Computed values

At the PBE0-D3(BJ) level, the gas-phase reaction MnCp2 + HF → MnCpF + CpH (remark: not checked against measurements; a ground state's spin is unsure) shows a ΔH(298 K) of reaction of -15.1 kJ/mol and an entropy of reaction at 298 K and 1 bar of 5 J/(mol K).